Formula  Space group  Method  Result
PtW3  Pm-3n  GGA-PBEsol  Poisson's ratio (Voigt–Reuss–Hill average) 0.344; polycrystalline longitudinal sound velocity 4.871 km s⁻¹; transverse wave speed cT in a polycrystalline solid 2.373 km s⁻¹; Debye characteristic temperature from elastic data 318.1 K
Ni2Se3  R-3  r2SCAN+rVV10  N(E) within ~0.2 eV of EF 0.568 states/eV per atom
SnCdPb2Se4  R-3m  r²SCAN  calculated Eg^dir 0.493 eV
MoTaCr2C4  P2/m  r²SCAN  average Mo-site bond length (6 nearest neighbors) 2.176 Å